{"formula": "beta-Si3N4", "sg": "P63/m", "case": "interstitial Fe, net spin 3 μB at charge -1 and 2 μB at charge -2, in a metastable form at charge -1", "xc": "DFT-r2SCAN", "remark": "a lower electronic state was found; such barriers missed their lab check, and real ones can be far lower", "classical electron-capture energy barrier from the crossing of the configuration-coordinate curves, initial charge -1 [eV]": 0.03, "Marcus barrier for conduction-band electron capture by the -1 charge state [eV]": 0.01, "Marcus hole-capture barrier, q = -2 [eV]": 0.69}
{"formula": "alpha-gallium nitride", "case": "scandium dopant on a gallium site complexed with a vacant nitrogen site (Sc_{Ga}–Va_{N}), spin-polarized, total moment 0 μB at charge state +1 and 1 μB at charge state 0", "xc": "DFT-HSE06", "remark": "such barriers missed their lab check, and real ones can be far lower", "classical electron-capture energy barrier from the crossing of the configuration-coordinate curves, initial charge +1 [eV]": 0.00, "Marcus barrier for conduction-band electron capture by the +1 charge state [eV]": 0.00, "classical barrier for hole capture at charge state 0 (configuration-coordinate diagram) [eV]": 1.82, "Marcus hole-capture barrier, q = 0 [eV]": 1.61}
{"formula": "monoclinic hafnium oxide", "sg": "P21/c, #14", "case": "molybdenum dopant on a hafnium site (Mo_{Hf}), spin-polarized, total moment 2 μB at charge state -2 and 1 μB at charge state -3", "xc": "HISS", "remark": "one charge is never the lowest (negative U); the carrier changes its orbital on the way; one charge would lose its carrier to a band; from an extrapolated curve; such barriers missed their lab check, and real ones can be far lower", "classical electron-capture energy barrier from the crossing of the configuration-coordinate curves, initial charge -2 [eV]": 0.41, "Marcus barrier for conduction-band electron capture by the -2 charge state [eV]": 0.38}
{"formula": "β-gallium oxide", "sg": "C2/m, #12", "case": "manganese dopant on a gallium site (Mn_{Ga}), Ga site, CN = 6 (O), d_avg = 2.00 Å, M = 4 μB (q = 0), 5 μB (q = -1)", "xc": "DD-r2SCAN", "remark": "such barriers missed their lab check, and real ones can be far lower", "classical electron-capture energy barrier from the crossing of the configuration-coordinate curves, initial charge 0 [eV]": 0.00, "Marcus barrier for conduction-band electron capture by the 0 charge state [eV]": 0.01}
{"formula": "diamond cubic silicon", "case": "substitutional magnesium (Mg_{Si}), spin-polarized, total moment 1 μB at charge state -1 and 0 μB at charge state -2", "xc": "DFT-r2SCAN", "remark": "the carrier changes its orbital on the way; from an extrapolated curve; such barriers missed their lab check, and real ones can be far lower", "classical electron-capture energy barrier from the crossing of the configuration-coordinate curves, initial charge -1 [eV]": 0.01, "classical barrier for hole capture at charge state -2 (configuration-coordinate diagram) [eV]": 2.05}
{"formula": "InGaZnO4", "sg": "P2/m", "case": "P on O's site, with its cations ordered, on the O site with 3 In + 1 Zn neighbours at a mean 2.12 Å, net spin 0 μB at charge +7 and 1 μB at charge +6, in a metastable form at charge +6", "xc": "DD-r2SCAN", "remark": "it has rearranged away from the named sites; one charge is never the lowest (negative U); an unsure charge correction; from an extrapolated curve; such barriers missed their lab check, and real ones can be far lower", "classical electron-capture energy barrier from the crossing of the configuration-coordinate curves, initial charge +7 [eV]": 0.16, "Marcus barrier for conduction-band electron capture by the +7 charge state [eV]": 0.09, "Marcus hole-capture barrier, q = +6 [eV]": 0.21}
{"formula": "monoclinic zirconia", "sg": "P21/c, #14", "case": "sulfur dopant on an oxygen site (S_{O}), O site, CN = 3 (Zr), d_avg = 2.09 Å, M = 0 μB (q = +4), 1 μB (q = +3)", "xc": "DFT-r2SCAN", "remark": "it has rearranged away from the named sites; one charge is never the lowest (negative U); one vibration describes it poorly; such barriers missed their lab check, and real ones can be far lower", "classical electron-capture energy barrier from the crossing of the configuration-coordinate curves, initial charge +4 [eV]": 0.72, "Marcus barrier for conduction-band electron capture by the +4 charge state [eV]": 0.10}
{"formula": "4H-silicon carbide", "case": "interstitial iron (Fe_{i}), spin-polarized, total moment 2 μB at charge state 0 and 1 μB at charge state -1", "xc": "DD-r2SCAN", "remark": "from an extrapolated curve; such barriers missed their lab check, and real ones can be far lower", "classical electron-capture energy barrier from the crossing of the configuration-coordinate curves, initial charge 0 [eV]": 0.05}
{"formula": "α-quartz silica", "sg": "P3221, #154", "case": "interstitial lithium (Li_{i}), spin-polarized, total moment 1 μB at charge state 0 and 0 μB at charge state -1", "xc": "DD-r2SCAN", "remark": "one charge is never the lowest (negative U); one vibration describes it poorly; such barriers missed their lab check, and real ones can be far lower", "classical electron-capture energy barrier from the crossing of the configuration-coordinate curves, initial charge 0 [eV]": 0.05, "Marcus barrier for conduction-band electron capture by the 0 charge state [eV]": 0.00}
{"formula": "ZB indium phosphide", "case": "vacant indium site (Va_{In}), spin-polarized, total moment 2 μB at charge state -1 and 1 μB at charge state -2", "xc": "DFT-HSE06", "remark": "the same atoms are lower as another defect; the spin is unsure; the carrier changes its orbital on the way; from an extrapolated curve; such barriers missed their lab check, and real ones can be far lower", "classical electron-capture energy barrier from the crossing of the configuration-coordinate curves, initial charge -1 [eV]": 0.04, "Marcus barrier for conduction-band electron capture by the -1 charge state [eV]": 0.09, "Marcus hole-capture barrier, q = -2 [eV]": 0.09}